Task: estimate the ωB97X-D3(BJ) result for gaseous Ir(OAc)3⁻ (doublet, anion of: tris(acetato)iridium).
Answer: zero-point energy 4.205 eV

Task: estimate the transition-state theory on r2SCAN+rVV10 result for the reaction AlMe2(OiPr) → AlCH3* + CH3* + C3H7O* (in which further bonds part too; AlMe2(OiPr) = isopropoxodimethylaluminium) on clean Co(0001) (supercell area 0.84 nm², p_gas = 10 Pa) (remark: this method missed its lab check on sticking probabilities; a higher saddle may lie on the way; a lower path may exist; other bonds change too; the product can fall back, so it assumes a further step that takes 1 s; with estimated vibrations).
Answer: log10 of the net rate per site in s⁻¹, ignoring competing reactions (150 °C) 2.2, log10 of the net rate per site in s⁻¹, ignoring competing reactions (250 °C) 1.6, log10 of the net rate per site in s⁻¹, ignoring competing reactions (350 °C) 1.1 and log10 of the net rate per site in s⁻¹, ignoring competing reactions (450 °C) -0.5

Q: What does r2SCAN meta-GGA give for C at the metal/ceramic-type coincidence boundary joining Rh(111) to the Si-terminated (111) face of 3C-SiC (area per solute 0.75 nm², supercell with 4:3 surface cells, rotation angle 30°, in-plane strains in SiC of 0.7% and 0.7%) (remark: this method missed its lab check; an idealized interface, with no sites tried inside the SiC; the conductor would break within itself first; includes a transfer of charge that parted faces wouldn't have)?
A: The Rice-Wang change in the work of separation per solute atom (negative if embrittling) (solute on the SiC fracture surface) is 0.00 eV and the change in the work of separation per area (solute on the SiC fracture surface) is 0.00 J/m².

Task: estimate the harmonic transition-state theory on RPBE//rev-vdW-DF2 result for the reaction Al(CH3)BrCl* → Al(CH3)Cl* + Br* on Al-terminated γ-TiAl(110).
Answer: log10 of the forward rate constant in s⁻¹ (200 °C) 11.0, log10 of the forward rate constant in s⁻¹ (300 °C) 11.3, log10 of the forward rate constant in s⁻¹ (400 °C) 11.4, log10 of the backward rate constant in s⁻¹ (300 °C, per site at unit coverages) 11.4 and log10 of the reaction probability per collision from the gas (300 °C) 0.0

Task: estimate the DD-r2SCAN result for a N_O center in monoclinic hafnium dioxide (P2₁/c, #14) (O sublattice position coordinated by 3 Hf atoms, mean separation 2.08 Å, total spin magnetization 1 μB (charge state +2), 0 μB (charge state +1), metastable state of the +2 defect) (remark: one charge is never the lowest (negative U); such values missed their lab check).
Answer: vertical emission energy if radiative (electron capture at charge +2) 3.10 eV and vertical photoionization energy (electron release from charge +1) 5.91 eV

Task: estimate the transition-state theory on r2SCAN+rVV10 result for the reaction AlMe2(OiPr) → AlMe(OiPr)* + Me* (AlMe2(OiPr) = isopropoxodimethylaluminium) at a full inhibitor layer of aniline (bound by aniline → C6H6N* + ½ H2; 1.9 per nm²) on clean Ru(0001) (supercell area 1.57 nm², p_gas = 10 Pa) (remark: not checked against measurements; with estimated vibrations).
Answer: Arrhenius activation energy of the reaction from the adsorbed state (250 °C) 0.63 eV, log10 of the prefactor of the reaction from the adsorbed state in s⁻¹ (250 °C) 13.1, log10 of the rate constant of the reaction from the adsorbed state in s⁻¹ (250 °C) 7.0, log10 of the reverse rate constant in s⁻¹ (250 °C) 11.2 and log10 of the forward rate per site in s⁻¹, ignoring the reverse reaction (250 °C) 4.3

Task: estimate the r2SCAN on r2SCAN+rVV10 geometries result for a C atom (in C6H15NSi; bonded to 3 H and C; one of 3 alike) of reacted SiH3(NiPr2) (split into C6H16NSi (on W) and H (on W)) on bare W(110) (coverage 0.88 per nm²) (remark: other products may be lower).
Answer: Bader charge of C (ground state) 0.02 e and range of the initial-state C 1s shifts over the like atoms (highest less lowest) 0.35 eV

Q: What does PBE0-D3(BJ) on r2SCAN+rVV10 geometries give for the reaction Si-C + H2S → Si-SH + H-C of one molecule with one Si-C bond in Si₃₆N₂₂C₂₈H₅₄ model of a-SiCN:H at 39 at% H (at a single typical bond 1.85 Å long, where the attacked Si has 1 Si–H, 1 Si–N and 2 Si–C bonds and the leaving C has 1 C–H and 3 C–Si bonds, the reacting one at 106°, 110° and 116° to the others) (remark: not checked against measurements; the glass is a bond-switching model)?
A: The energy of the molecule beside the bond before it reacts (relative to the free gas and the empty glass) is -0.31 eV.

Task: estimate the r2SCAN meta-GGA result for an O atom (bonded to 2 Ga; to 1 In and 2 Ga without the defect; 3.52 Å from the defect) at an O vacancy (charge 0; the missing O was bonded to 2 In and 1 Ga; nearest metals Ga at 1.9 Å, In at 1.9 Å, In at 2.4 Å, Zn at 3.3 Å and Zn at 3.4 Å) in amorphous InGaZnO4 of low density (4.75 g/cm³) (remark: not checked against measurements; a learned potential made the glass; the structure isn't a minimum in HSE06; with the core hole its sign may differ).
Answer: initial-state O 1s binding-energy shift (relative to its element's mean in the defect-free film) -0.65 eV and initial-state O 1s binding-energy shift (relative to the same atom without the defect) -0.86 eV

Task: estimate the rev-vdW-DF2 result for F migration (outward) at CoSi₂(111) (Si termination) (2.0 F nm⁻², initial state: lowest-energy site 2.58–5.16 Å deep, final state: lowest-energy site ≤ 2.58 Å deep) (remark: not checked against measurements; the thin clean slab is slightly more stable with its upper planes slid).
Answer: overall barrier (without zero-point energy) 0.46 eV, zero-point correction to the barrier -0.01 eV and rate prefactor (300 °C) 4.6e+12 s⁻¹

Task: estimate the harmonic transition-state theory on rev-vdW-DF2 result for the dissociation of adsorbed SiCl₃OCH₃ into adsorbed CH₃O and SiCl₃ on the Si-terminated TaSi₂(10-12) surface (remark: this method missed its lab check on barriers; DFT didn't follow the whole path).
Answer: log10 of the forward rate constant in s⁻¹ (200 °C) 6.6, log10 of the forward rate constant in s⁻¹ (300 °C) 7.4, log10 of the forward rate constant in s⁻¹ (400 °C) 7.9, log10 of the backward rate constant in s⁻¹ (300 °C, per site at unit coverages) 0.9 and log10 of the reaction probability per collision from the gas (300 °C) -5.5

Q: What does DFT (PBEsol) give for one adsorbed Ti atom on an Ta(110) substrate (remark: the same calculation in r2SCAN+rVV10 missed its lab check on barriers; functionals disagree on its spin)?
A: The hopping diffusion barrier in the easiest direction is 0.294 eV.

Task: estimate the r2SCAN+rVV10 result for In-doped, O-deficient tetragonal HfO₂ (P42/nmc) with In on 6.25% of cation sites and compensating vacancies on 1.56% of O sites (epitaxially strained to the (111) plane of the polar phase at -2% biaxial strain, in its own lowest-energy orientation, single Hf₃₀In₂O₆₃ SQS) (remark: the tetragonal cell is distorted, and is tetragonal only on average).
Answer: mean Born effective charge of In 3.55 e, mean Born effective charge of Hf 5.08 e and mean Born effective charge of O -2.53 e

Q: What does scalar-relativistic ωB97M-V give for an isolated system of one neutral fluorine atom and one neutral tellurium atom (ΔE = E_pair − ΣE_atom, lowest electronic state identified) (remark: not checked against measurements)?
A: The interaction energy (0.2 Å apart) is 8548.2 eV, the interaction energy (0.25 Å apart) is 5263.2 eV, the interaction energy (0.3 Å apart) is 3469.6 eV, the interaction energy (0.35 Å apart) is 2418.4 eV, the interaction energy (0.4 Å apart) is 1737.4 eV and the interaction energy (0.45 Å apart) is 1260.8 eV.

Q: What does r2SCAN meta-GGA give for nickel monoaluminide (NiAl) (Pm-3m, #221) (tensile axis ∥ [111], all other σij = 0) (remark: past the first instability in r2SCAN)?
A: The transverse strain (along [1-10], at 15% tensile strain) is -2.9 %, the transverse strain (along [1-10], at 17.5% tensile strain) is -3.4 %, the transverse strain (along [1-10], at 20% tensile strain) is -3.9 %, the transverse strain (along [1-10], at 22.5% tensile strain) is -4.3 %, the transverse strain (along [1-10], at 25% tensile strain) is -4.8 % and the transverse strain (along [1-10], at 27.5% tensile strain) is -5.2 %.

Q: What does r2SCAN+rVV10 give for the ZrN/Al₀.₆₇Sc₀.₃₃N/ZrN stack in short circuit ((0001)-oriented wurtzite film, Zr-terminated (111) electrodes) (8-cation-plane alloy slab with ordered zigzag chains of the minor cation, ZrN in the NaCl structure epitaxially strained to the slab, atomically abrupt contacts, no domain walls) (remark: the same calculation in HSE06 missed its lab check)?
A: The electron barrier (interface that the polarization points away from) is 0.80 eV, the electron barrier (interface that the polarization points toward) is 0.36 eV, the hole barrier (interface that the polarization points away from) is 2.40 eV and the hole barrier (interface that the polarization points toward) is 2.84 eV.

Q: What does PBEsol ΔSCF on r2SCAN+rVV10 geometries give for a surface C atom (bonded to 4 C; 1.6 Å below the surface's top heavy atom; one of 8 alike) of diamond(100)-(2×1), with one H on each dimer atom?
A: The core-level C 1s binding energy (from the vacuum level, calibrated to one measured line) is 288.75 eV.

Q: What does harmonic transition-state theory on optB88-vdW//rev-vdW-DF2 give for the reaction IrCp(CO)2* → Ir(cyclo[CCHCHCHCH])(CO)2* + H* on Ir(211) (remark: the same calculation in rev-vdW-DF2 missed its lab check on barriers; a pose with a barely broken bond is lower; it probably has a faster way to split)?
A: The log10 of the forward rate constant in s⁻¹ (200 °C) is 7.7, the log10 of the forward rate constant in s⁻¹ (300 °C) is 8.8 and the log10 of the forward rate constant in s⁻¹ (400 °C) is 9.6.

Task: estimate the transition-state theory on HSE06-D3(BJ)//r2SCAN+rVV10 result for the reaction Ru(chd)(CO)3 → Ru(chd)(CO)2* + CO (Ru(chd)(CO)3 = tricarbonyl(1,3-cyclohexadiene)ruthenium) on amorphous Al₂O₃ surface bearing 7.2 OH groups per nm² (supercell area 1.11 nm², p_gas = 10 Pa) (remark: r2SCAN+rVV10 missed its lab check on sticking probabilities; one patch of a glass that a learned potential made; other bonds change too; the slab has a lower form).
Answer: log10 of the net rate per site in s⁻¹, ignoring competing reactions (150 °C) -9.1, log10 of the net rate per site in s⁻¹, ignoring competing reactions (250 °C) -7.6, log10 of the net rate per site in s⁻¹, ignoring competing reactions (350 °C) -6.5 and log10 of the net rate per site in s⁻¹, ignoring competing reactions (450 °C) -5.7

Task: estimate the ωB97M-V/SMD//B3LYP-D4 result for the reaction of the Cl⁻ anion with Ga(OH)₂(H₂O)–NHGa(OH)₂(H₂O) (model compound for GaN) that cleaves the Ga–N linkage in water (extra explicit waters: 3, etchant: 1 M, path: new group binds to the metal first) (remark: this method missed its lab check; the metal has fewer neighbors than in many solids, so may react far more easily than its film; the metal may hold too few waters; ωB97M-V's barriers on metals are below measured ones; forms with a further bridge, which can be much lower, were left out).
Answer: Gibbs energy barrier at 25 °C (largest rise from the reactants or any minimum reached first) 53.3 kJ/mol and log10 of the Eyring rate per bond in s⁻¹ (25 °C, 1 mol/L of etchant) 3.5

Task: estimate the r2SCAN+rVV10 result for the reaction Cl(g) → Cl(surface) on clean GaAs(110) surface after uptake of 11.8 Cl atoms/nm² (A = 1.35 nm² per surface cell) (remark: this method missed its lab check on metals; a rebuilt layer, which a real surface needn't reach).
Answer: mean reaction energy (from zero up to this coverage) -2.95 eV

Task: estimate the CCSD(T)//ωB97X-D3(BJ) result for the gas-phase dissociative ionization e⁻ + nBuOH → nPr⁺ (rearranged) + CH2OH + 2 e⁻ (parent molecule: 1-butanol).
Answer: thermochemical threshold energy at 0 K 10.93 eV

Q: What does ωB97M-V//ωB97X-D3(BJ) give for gaseous CFCl2 (name: dichlorofluoromethyl radical) (remark: not checked against measurements)?
A: The vertical ionization energy is 9.11 eV, the vertical electron affinity is 0.69 eV and the anion vertical detachment energy is 3.35 eV.

Task: estimate the transition-state theory on rev-vdW-DF2//r2SCAN+rVV10 result for the reaction MoCp2H2 → MoH(C5H5)2* + H* (MoCp2H2 = bis(cyclopentadienyl)dihydridomolybdenum) on amorphous WO₃ with 4.1 OH/nm² (model of the native oxide on W) (supercell area 1.46 nm², p_gas = 10 Pa) (remark: this method missed its lab check on sticking probabilities; a higher saddle may lie on the way; an unconfirmed saddle; one patch of a glass that a learned potential made; the product can fall back, so it assumes a further step that takes 1 s; with estimated vibrations).
Answer: log10 of the net rate per site in s⁻¹, ignoring competing reactions (150 °C) -9.2, log10 of the net rate per site in s⁻¹, ignoring competing reactions (250 °C) -10.1, log10 of the net rate per site in s⁻¹, ignoring competing reactions (350 °C) -10.8 and log10 of the net rate per site in s⁻¹, ignoring competing reactions (450 °C) -11.3

Task: estimate the r2SCAN meta-GGA result for an O atom (bonded to 2 In and 1 Ga; 3.02 Å from the defect) at interstitial H (charge -1; as H on metal; nearest metals In at 1.9 Å, In at 2.0 Å, Zn at 2.8 Å, In at 2.9 Å and Ga at 3.2 Å) in amorphous In-Ga-Zn oxide (In:Ga:Zn = 1:4:1) (remark: such values missed their lab check; a learned potential made the glass; usually not the lowest form at this charge; the sign means little, as η is near 1).
Answer: quadrupole coupling C_Q of ¹⁷O 5.26 MHz and field-gradient asymmetry η 0.98

Q: What does r2SCAN+rVV10 give for a C dangling bond (backed by three Si) near the interface of SiO2 on the polar faces of 4H-SiC (0.8 Å into the 4H-SiC from interface 2, the C face, (000-1), of 4H-SiC against SiO2, total charge 0, reaction: C• + H2 → C-H + H) (remark: one path at one site in one model; the same calculation in HSE06 missed its lab check)?
A: The forward barrier is 0.05 eV.

Q: What does ωB97M-V//ωB97X-D3(BJ) give for the gas-phase dissociative ionization e⁻ + n-C3F7OCH3 → CH3OCFCF2CF3 + F⁺ + 2 e⁻ (parent molecule: heptafluoropropyl methyl ether)?
A: The thermochemical threshold energy at 0 K is 22.61 eV.

Q: What does transition-state theory on ωB97M(2)//PBE0-D3(BJ) give for the gas-phase reaction TiI4 + H2S → TiI3(SH) + HI (remark: not checked against measurements; the barrier from the reactants' complex may be much higher)?
A: The log10 of the rate per molecule in s⁻¹ under 100 Pa of the co-reactant (200 °C) is -7.7, the log10 of the rate per molecule in s⁻¹ under 100 Pa of the co-reactant (300 °C) is -5.7 and the log10 of the rate per molecule in s⁻¹ under 100 Pa of the co-reactant (400 °C) is -4.3.

Task: estimate the r2SCAN+rVV10 result for the reaction MoO2(acac)2 → C10H13MoO6* + H* (by C-H scission; MoO2(acac)2 = bis(acetylacetonato)dioxomolybdenum) at a full inhibitor layer of aniline (bound by aniline → C6H6N* + ½ H2; 2.6 per nm²) on clean Mo(110) (slab cell with a surface area of 1.54 nm²).
Answer: reacting C-H distance at the transition state 1.70 Å, reacting H-Mo distance at the transition state 2.24 Å and reacting C-Mo distance at the transition state 3.80 Å

Q: What does ωB97M-V//ωB97X-D3(BJ) give for the fragmentation pathway [SnF(OH)]⁺ → Sn(OH) + [F]⁺ (gas phase) (remark: not checked against measurements)?
A: The dissociation energy at 0 K is 12.52 eV.

Task: estimate the r2SCAN meta-GGA result for Pca2_1 ZrO₂:Si with 3.12% Si on the cation sublattice and 1.56% uncompensated O vacancies on the O sublattice (zero stress, single Zr₃₁SiO₆₃ SQS, single domain, axis 1 ∥ long axis, axis 3 ∥ P (fluorite reference)) (remark: not checked against measurements).
Answer: piezoelectric constant d33 -2.9 pm/V, piezoelectric constant d31 -3.6 pm/V, piezoelectric constant d32 -2.2 pm/V, piezoelectric constant d15 -4.4 pm/V, piezoelectric constant d24 14.0 pm/V and piezoelectric constant d33,f of a clamped film (along c) -4.51 pm/V

Task: estimate the r2SCAN meta-GGA result for helium interstitial at a coherent twin boundary (CTB) lying on (111) in boron nitride (BN) (F-43m, #216) (rotational twin, charge state 0) (remark: not checked against measurements).
Answer: segregation energy (on the lowest site in the fault, negative if bound) -0.749 eV